Simulation summary

tetragonal ordered SnS0.2Se0.8 (No. 139) was studied in HSE06, where its lowest optical phonon at the zone centre (negative if imaginary) equals -91.01 cm⁻¹.
Within LDA, orthorhombic In2BP3 (No. 44) is found to have a calculated band gap of 0.16 eV.
cubic TiNiCuAl (No. 216) (+1% biaxial strain in the (001) plane, other dimensions held) was studied in HSE12s (remark: without LO-TO splitting), where its highest zone-center phonon equals 305 cm-1.
Within rMS-RPBEl, Ti4ZnInN2 (P-6m2) (-2% uniaxial strain along [1-100]) is found to have a density of states within about 0.2 eV of the Fermi level of 0.457 states/eV per atom.
Within PET-OMAD-S (machine-learned potential), tetragonal MgLi2SnTe4 (No. 82) (at 3 GPa) (remark: without LO-TO splitting) is found to have a highest zone-center phonon of 396 cm-1.
orthorhombic MgScPt (No. 63) (-4.5% biaxial strain in the (001) plane, other dimensions held) was studied in rev-vdW-DF2, where its density of states within about 0.2 eV of the Fermi level equals 0.598 states/eV per atom, its energy relative to the unstrained cell equals 65.11 meV/atom and its mean in-plane stress, positive in tension equals -13.83 GPa.
tetragonal TiCo2Pt (No. 123) (-2.25% biaxial strain in the (001) plane, other dimensions held) was studied in PBEsol+SOC, where its magnetic moment equals 0.42 μB/atom.
Within PBEsol, monoclinic ordered In0.5Al0.5P0.25Sb0.5As0.25 (No. 5) is found to have a bulk modulus of 58 GPa.
Ag2ZnSnS3Se (Cm) was studied in PBEsol, where its volume equals 23.0 Å³/atom.
Within PBEsol, monoclinic Cu2HgSiSeTe3 (No. 8) (-2.4% uniaxial strain along [100]) is found to have an energy relative to the unstrained cell of 2.862 meV/atom and a uniaxial stress, positive in tension of -1.482 GPa.
Within r2SCAN, orthorhombic CaRh2B2 (No. 70) is found to have an electron-phonon coupling constant λ of 0.222 and an electrons' mean free path at 300 K of 11.38 nm.
Within HSE06, BeZnGe2As4 (I-4) is found to have a formation energy of -0.24 eV/atom.
Within r2SCAN, cubic ZrPtCuSn (No. 216) is found to have a density of states within about 0.2 eV of the Fermi level of 0.357 states/eV per atom and a mean Fermi velocity of 6.265 10⁵ m/s.
Within PBEsol, rhombohedral CuGeBiTe (No. 160) is found to have a lowest optical phonon at the zone centre (negative if imaginary) of 32.40 cm⁻¹.
orthorhombic SnPbSi2O8 (No. 35) (on the lattice of SnGeSi2O8) was studied in LDA, where its calculated band gap equals 1.96 eV.
Within r2SCAN, monoclinic K2PbBr4 (No. 12) is found to have a hole mass (harmonic mean over directions) of 1.086 m_e.
Within PBEsol, orthorhombic YBi3O4Se2 (No. 38) (+0.5% biaxial strain in the (001) plane) is found to have a calculated smallest direct gap of 1.786 eV.
Ba2CaWO6 (C2/m) (-2% uniaxial strain along [001]) was studied in PBEsol, where its energy relative to the unstrained cell equals 3.005 meV/atom and its uniaxial stress, positive in tension equals -3.287 GPa.
rhombohedral AlSiS (No. 166) (+1.5% biaxial strain in the (0001) plane) was studied in r2SCAN+D3(BJ), where its volume equals 21.7 Å³/atom.
Within r2SCAN, rhombohedral InTlSe2 (No. 160) is found to have a density of states within about 0.2 eV of the Fermi level of 0.098 states/eV per atom.
Within r2SCAN+rVV10, TaRuAs (F-43m) is found to have a hole mass (harmonic mean over directions) of 0.613 m_e.
Within rev-vdW-DF2, rhombohedral TlAlNAs (No. 160) (remark: doubtful: it includes the strain energy of another functional's geometry) is found to have a formation energy of -0.05 eV/atom.
tetragonal SrScPd2Al (No. 119) was studied in MACE-MPA-0 (machine-learned potential), where its volume equals 22.1 Å³/atom.
Ga3Al5As8 (R3m) was studied in HSE06, where its calculated smallest direct gap equals 1.889 eV.
Within r2SCAN, rhombohedral Ni6In5Sn (No. 155) is found to have a density of states within about 0.4 eV of the Fermi level of 0.508 states/eV per atom.
orthorhombic LiAuS (No. 63) was studied in PBEsol, where its density equals 6.893 g/cm³, its mean distance to the nearest neighbour equals 2.356 Å, its lattice constant a equals 4.706 Å, its lattice constant b equals 6.395 Å, its lattice constant c equals 7.555 Å and its mean distance from the Li site to its 13 nearest neighbours equals 3.224 Å.
orthorhombic V3GaN (No. 63) was studied in vdW-DF-cx, where its density of states within about 0.4 eV of the Fermi level equals 0.769 states/eV per atom.
rhombohedral MgLa2FeS6 (No. 148) was studied in HSE06, where its magnetic moment equals 0.06 μB/atom.
Within r2SCAN, rhombohedral RbLi2Sb (No. 166) is found to have an electron effective mass of 0.24 m_e.
Within MACE-MPA-0 (machine-learned potential), orthorhombic ScInO3 (No. 31) is found to have a volume of 11.6 Å³/atom.
cubic magnesium polonide (No. 216) was studied in r2SCAN (remark: without LO-TO splitting), where its highest zone-center phonon equals 220 cm-1.
orthorhombic ZrAg5 (No. 65) was studied in r2SCAN+rVV10, where its formation energy equals 0.07 eV/atom.